Formula & Case & Theory & Remark & Quadrupole coupling C_Q of ¹⁷O [MHz] \\
\hline
amorphous InGaZnO$_4$ & O atom (bonded to 2 In, 1 Ga and 1 Zn; 3.33 Å from the defect) at interstitial H (charge -1; as a hydroxyl; nearest metals Ga at 2.6 Å, Zn at 2.6 Å, Zn at 2.8 Å, In at 2.9 Å and In at 3.1 Å) & LAK on r2SCAN geometries & such values missed their lab check; a learned potential made the glass; metals trap two of the electrons, and in HSE06 such forms are almost never as stable as charge +1 & 3.02 \\